Simulation summary

| Crystal | Space group | Functional | Remark | Excess enthalpy over a mechanical mixture of Cmmm WAu₅ and Cmmm MoAu₅ [meV/atom] |
|---|---|---|---|---|
| MoWAu10 | C2/m | r²SCAN+D3(BJ) | doubtful: the cells may be in different spin or electronic states, so their differences needn't come from the stated change | -9.106 |